Simulation summary

Calculations on C on O's site next to a vacancy of O in monoclinic ZrO2 (space group P21/c) (charge -1, spin 1/2, on the O site with 4 Zr at a mean 2.21 Å and the O site with 3 Zr at a mean 2.09 Å, about C1 symmetry, nucleus: Zr with 6 O at 2.10 to 2.30 Å and 1 C at 2.19 Å, 6.19 Å from the atom with the most spin) with r2SCAN on HSE06 geometries (remark: hardly checked against measurements for such a metal; the orbital term is left out, and may be large; the isotropic part lacks core polarization; in a test radical the isotropic part was over 25% off the all-electron value) yield an axial ⁹¹Zr hyperfine coupling b (A∥ = a + 2b) of -1.40 MHz.